Computed values

- CoZr7O16 (space group P1): r2SCAN meta-GGA heat of formation -3.34 eV atom⁻¹
- monoclinic CdCu2GeSe2Te2 (space group C2, no. 5): r2SCAN+rVV10 density 5.93 g/cm³, ΔE vs. competing phases 21 meV atom⁻¹, cohesive energy 3.30 eV atom⁻¹
- tetragonal CuMg2Sc (space group I4/mmm, no. 139), interstitial N: r2SCAN meta-GGA binding energy of an extra nitrogen atom to the host lattice 2.69 eV, relaxation volume of one N interstitial -5.4 Å³, N-induced change in net cell magnetic moment (one atom added) 0.00 Bohr magnetons
- monoclinic ordered Bi2Te2.5Se0.5 (space group Cm, no. 8): HSE06 hybrid DFT computed band gap 0.83 eV